Computed values

amorphous SnO₂-In₂O₃-HfO₂ (molar ratio 46.3:22:31.7) / r²SCAN+rVV10 (remark: a learned potential made the glass) / density: 7.418 g/cm³ / Young's modulus: 117.637 GPa / mean coordination of the cations: 5.889 / mean bond length: 2.110 Å / formation energy: -2.292 eV/atom